Calculated properties

- amorphous InGaZnO4 (cooled at 3 K/ps), O atom (bonded to 2 In and 2 Ga at 1.88 to 2.42 Å), defect-free, quenched sample 4: HSE06 on r2SCAN geometries (remark: such values missed their lab check; a learned potential made the glass; the sign means little, as η is near 1) ¹⁷O NMR quadrupolar coupling parameter C_Q 3.87 MHz